| Formula | Space group | Functional | Remark | Result |
|---|---|---|---|---|
| Zr2N | Pnnm | SevenNet-0 (machine-learned potential) | - | E_f -1.25 eV per atom |
| Au5Ag | P4/mmm | r²SCAN+rVV10 | doubtful | average DOS within approximately ±0.2 eV of the Fermi level 0.238 states/eV per atom |
| K2YBiS4 | P2/m | DFT (PBEsol) | - | isotropic shear modulus μ (Hill approximation) 27.05 GPa; Hill Young's modulus EH 67.45 GPa; Voigt-Reuss-Hill Poisson ratio ν_VRH 0.247; aggregate compressional wave velocity VP 4.455 km s⁻¹; shear sound speed (polycrystalline) 2.583 km s⁻¹ |
| MgAgGaTe3 | Cm | DFT (PBEsol) | - | lowest optical-branch frequency at the BZ center (negative for an imaginary mode) 28.82 cm^-1; lattice thermal conductivity at 300 K, averaged over x, y and z 2.274 W m⁻¹ K⁻¹; mean κ_lat of the monoisotopic crystal at T = 300 K 2.295 W m⁻¹ K⁻¹ |
| Pb3Sn2HgTe6 | C2/m | r2SCAN meta-GGA | - | atomic volume 32.9 Å³ per atom |
| TlGaSSe | P63mc | DFT-LDA | - | E_f -0.37 eV per atom |
| CdTl4Sb4Se | R3m | vdW-DF2 | - | calculated E_gap 0.00 eV |
| Lu2TeH4 | R-3m | AM05 | - | average electron effective mass 0.58 mₑ |
| CoAlRuCu | I4/mmm | HSE06 hybrid DFT | - | atomic volume 12.8 Å³ per atom |
| Nb3CoAl3Si2 | P-62m | WC | - | calculated E_gap 0.00 eV |
| ordered BeZn2STe0.5Se1.5 | C2 | r2SCAN meta-GGA | - | lattice constant a 5.466 Å; b-axis length 16.57 Å; c lattice constant 5.465 Å; density 4.752 g/cc; avg. NN distance rNN 2.329 Å; lattice angle β of the conventional cell 90.32 ° |
| NaAlSTe | I212121 | r2SCAN meta-GGA | - | atomic volume 27.3 Å³ per atom |